Computed values

At the r2SCAN+rVV10 level, amorphous Ga17Ge10Te43Se30 (remark: a learned potential made the glass) shows a density of 5.051 g/cm³, a Young's modulus of 20.5 GPa, a mean coordination of 2.76, a mean bond length of 2.565 Å and a formation energy of -0.206 eV/atom. According to DFT-r2SCAN, nickel-zirconium-cobalt glass (73 at.% Ni, 21 at.% Zr and 6 at.% Co) (remark: a learned potential made the glass) has a density of 8.495 g/cm³, a mean coordination of 12.1, a mean bond length of 2.613 Å and a formation energy of -0.212 eV/atom. At the r2SCAN+rVV10 level, Al₂₄.₄Si₁₄.₉O₄₉.₂N₁₁.₅ glass (remark: a learned potential made the glass) shows a density of 2.941 g/cm³, a Young's modulus of 145 GPa, a mean coordination of the cations of 4.30, a mean bond length of 1.768 Å and a formation energy of -2.70 eV/atom. At the r2SCAN+rVV10 level, amorphous Si93Ca7 oxynitride with 18% N (remark: a learned potential made the glass) shows a density of 2.443 g/cm³, a Young's modulus of 91.7 GPa, a mean coordination of the cations of 4.12, a mean bond length of 1.733 Å and a formation energy of -2.59 eV/atom.